DFT results

With GGA-PBEsol, we obtain for a (11-20) slab of PdSrP (#194) (8.2 Å thin film) a work function of 3.6 eV.
With LDA+SOC, we obtain for a (0001) slab of Zn<sub>2</sub>IrGe (#194) (16.4 Å thin film) (remark: doubtful) a work function of 4.1 eV.
Calculations on a (101) slab of In<sub>4</sub>AgZr<sub>5</sub> (#123) (9.2 Å thin film) with HSE yield a work function of 3.7 eV.
Calculations on a (100) slab of Zn<sub>2</sub>Ni<sub>6</sub>Pt (#12) (15.1 Å thin film) with GGA-PBEsol yield a work function of 4.5 eV.
With r2SCAN+D3(BJ), we obtain for a sheet of ZrTe2 (P63mc) (2 layers) (remark: doubtful: the result may have an error that comes from the set-up or the analysis) a work function of 5.0 eV.
Calculations on a (100) slab of Al<sub>2</sub>Ga<sub>2</sub>Eu (#139) (8.4 Å thin film) with GGA-PBEsol yield a work function of 4.0 eV.
With r2SCAN+SOC, we obtain for the (0001) surface of MgAg3 (P63/mmc) (7.1 Å film) a work function of 4.2 eV.
With GGA-PBEsol, we obtain for the (0001) surface of Ga3Bi (P63/mmc) (11.5 Å film) a work function of 4.2 eV.
Calculations on the (0001) surface of Nb3W (R-3m) (5.6 Å film) with r2SCAN+SOC yield a work function of 3.6 eV.
With PBEsol+SOC, we obtain for a (0001) slab of Pd<sub>2</sub>PtFe<sub>9</sub> (#164) (6.4 Å thin film) a work function of 4.9 eV.
Calculations on a (10-10) slab of In<sub>2</sub>La<sub>6</sub>Sb (#189) (22.6 Å thin film) with r²SCAN yield a work function of 2.9 eV.
With GGA-PBEsol, we obtain for a (001) slab of SnPd<sub>8</sub>Pt<sub>2</sub> (#12) (17.8 Å thin film) a work function of 5.0 eV.
With GGA-PBEsol, we obtain for a (010) slab of Al<sub>4</sub>CuRu<sub>4</sub>Nb (#38) (8.4 Å thin film) a work function of 4.8 eV.
With BLYP, we obtain for a (110) slab of In<sub>2</sub>ZnLa<sub>3</sub> (#123) (10.6 Å thin film) a work function of 1.8 eV.
Calculations on a (110) film of V2MoMn (about 8 Å thick, with Co for the outermost Mn) with HSEsol yield a work function of 4.7 eV.
With GGA-PBEsol, we obtain for a (110) slab of IrGe (#62) (9.0 Å thin film) a work function of 4.7 eV.
With r²SCAN, we obtain for a Sn substitutional on vanadium in a sheet of VTe<sub>4</sub> (1 out of 4) a work function of 5.2 eV.
Calculations on a (010) slab of Ni<sub>4</sub>La<sub>3</sub>Si<sub>2</sub> (#12) (6.0 Å thin film) with r²SCAN yield a work function of 3.2 eV.
Calculations on a (100) slab of GaNbZr (#139) (5.7 Å thin film) with HSE yield a work function of 3.6 eV.
Calculations on a (11-20) slab of RuLiO<sub>3</sub> (#161) (5.0 Å thin film) with GGA-PBEsol yield a work function of 5.4 eV.
With r2SCAN+rVV10, we obtain for a (10-10) slab of Ni<sub>2</sub>H (#164) (10.9 Å thin film) a work function of 4.1 eV.
With HSE, we obtain for a (100) slab of RhLaMgGe<sub>2</sub> (#119) (6.2 Å thin film) a work function of 3.6 eV.
Calculations on a (11-20) slab of SnAuBa (#187) (7.3 Å thin film) with r²SCAN yield a work function of 3.4 eV.
With HSE, we obtain for a sheet of HfMoSn2Se8 (C2/m) (1 layer) (remark: not the ground state) a work function of 6.2 eV.